LDA gives Ga₂AlNSb₂ (space group Imm2, orthorhombic) (remark: without LO-TO splitting) a highest zone-center phonon frequency of 543 cm⁻¹.
HSE06 predicts that V₃Zn (space group Pm3̄n, cubic) (remark: without LO-TO splitting) has a highest zone-center phonon frequency of 264 cm⁻¹.
r2SCAN predicts that NbMoCN (space group R3m) (on the lattice of NbZrCN) (remark: without LO-TO splitting) has a highest zone-center phonon frequency of 614 cm⁻¹.
r2SCAN predicts that CrAl₅ (space group P6₃22, hexagonal) (remark: without LO-TO splitting) has a highest zone-center phonon frequency of 451 cm⁻¹.
PET-OMAD-S (machine-learned potential) gives ordered RbBr₀.₅I₀.₅ (space group R3̄m, rhombohedral) (remark: without LO-TO splitting) a highest zone-center phonon frequency of 85 cm⁻¹.
PBEsol predicts that ordered BeS₀.₅Se₀.₅ (space group I4̄2d, tetragonal) (uniaxially strained by +0.8% along [100]) (remark: without LO-TO splitting) has a highest zone-center phonon frequency of 633 cm⁻¹.
PBEsol gives BeCd₃Se₂Te₂ (space group Pmm2, orthorhombic) (remark: without LO-TO splitting) a highest zone-center phonon frequency of 436 cm⁻¹.
PBEsol gives Ca₃La₂ (space group R3̄m, rhombohedral) (under 2 GPa pressure) (remark: without LO-TO splitting) a highest zone-center phonon frequency of 167 cm⁻¹.
PBEsol predicts that InGa₃Al₄N₈ (space group R3m, rhombohedral) (remark: without LO-TO splitting) has a highest zone-center phonon frequency of 835 cm⁻¹.
LDA predicts that ScAuPtZn (space group F4̄3m, cubic) (remark: without LO-TO splitting) has a highest zone-center phonon frequency of 245 cm⁻¹.
r2SCAN+D3(BJ) gives Na₂CdSiSe₄ (space group I4̄, tetragonal) (remark: without LO-TO splitting) a highest zone-center phonon frequency of 423 cm⁻¹.
r2SCAN gives BaSrCdP₂ (space group Cmc2₁, orthorhombic) (constrained to the BaSrZnP₂ lattice) (remark: without LO-TO splitting) a highest zone-center phonon frequency of 283 cm⁻¹.
r2SCAN gives K₂CsI₂Br (space group Immm, orthorhombic) (remark: without LO-TO splitting) a highest zone-center phonon frequency of 109 cm⁻¹.
r2SCAN+D3(BJ)-ATM gives Sr₂ZrTiO₆ (space group C2/m, monoclinic) (-1.6% biaxial strain parallel to (001)) (remark: without LO-TO splitting) a highest zone-center phonon frequency of 842 cm⁻¹.
SevenNet-l3i5 (machine-learned potential) gives LaFeAl4Ge2 (space group R-3m) (remark: without LO-TO splitting) a highest zone-center phonon frequency of 307 cm⁻¹.
r2SCAN predicts that Li₃Sc₃Ag₃Al₂Ga (space group Imm2, orthorhombic) ((001)-plane biaxial strain: +1%, cell clamped out of plane) (remark: without LO-TO splitting) has a highest zone-center phonon frequency of 389 cm⁻¹.
HSE06 predicts that VMn₃ (space group Pm3̄m, cubic) (remark: without LO-TO splitting) has a highest zone-center phonon frequency of 367 cm⁻¹.
HSE06 gives AgLaYAl (space group F-43m) (remark: without LO-TO splitting) a highest zone-center phonon frequency of 209 cm⁻¹.
HSE06 predicts that RbTl₂NbSe₄ (space group I4̄2m, tetragonal) (under 3 GPa pressure) (remark: without LO-TO splitting) has a highest zone-center phonon frequency of 325 cm⁻¹.
r2SCAN predicts that rocksaline MgMoN₂ (+6.75% shear deformation between [0001] and [112̄0]) (remark: without LO-TO splitting) has a highest zone-center phonon frequency of 813 cm⁻¹.
PET-OMAD-S (machine-learned potential) predicts that Ga₅AlAs₂Sb₄ (space group P3m1, trigonal) (constrained to the Ga₅AlP₂Sb₄ lattice) (remark: without LO-TO splitting) has a highest zone-center phonon frequency of 340 cm⁻¹.
HSE06 predicts that KVTe₃ (space group C222₁, orthorhombic) (remark: without LO-TO splitting) has a highest zone-center phonon frequency of 314 cm⁻¹.
PBEsol gives Pt₂CuIn (space group Cmmm, orthorhombic) (remark: without LO-TO splitting) a highest zone-center phonon frequency of 216 cm⁻¹.
optB88-vdW+U predicts that ZnIn₂Se₄ (space group P4̄2m, tetragonal) (remark: without LO-TO splitting) has a highest zone-center phonon frequency of 206 cm⁻¹.
PBEsol predicts that Ba2ReH7 (space group Cm) (+0.8% biaxial strain in the (001) plane) (remark: without LO-TO splitting) has a highest zone-center phonon frequency of 1992 cm⁻¹.
PBEsol predicts that ordered AlAs₀.₂Sb₀.₈ (space group R3m, rhombohedral) (-2.4% biaxial strain parallel to (0001)) (remark: without LO-TO splitting) has a highest zone-center phonon frequency of 362 cm⁻¹.
r2SCAN+D3(BJ) gives Ca₂GeSiN₄ (space group I4̄, tetragonal) (remark: without LO-TO splitting) a highest zone-center phonon frequency of 864 cm⁻¹.
HISS gives TiNbSn₂As₂ (space group P4mm, tetragonal) (remark: without LO-TO splitting) a highest zone-center phonon frequency of 303 cm⁻¹.
r2SCAN predicts that Ca₃SSe₂ (space group P3̄m1, trigonal) (remark: without LO-TO splitting) has a highest zone-center phonon frequency of 290 cm⁻¹.
PBEsol gives LaCuS₂ (space group Pmma, orthorhombic) (remark: without LO-TO splitting) a highest zone-center phonon frequency of 398 cm⁻¹.
r2SCAN gives NiTa₇ (space group P4/mmm, tetragonal) (constrained to the TiTa₇ lattice) (remark: without LO-TO splitting) a highest zone-center phonon frequency of 178 cm⁻¹.
GFN1-xTB (tight binding) predicts that SnGeSi4 (space group Imm2) (remark: without LO-TO splitting) has a highest zone-center phonon frequency of 459 cm⁻¹.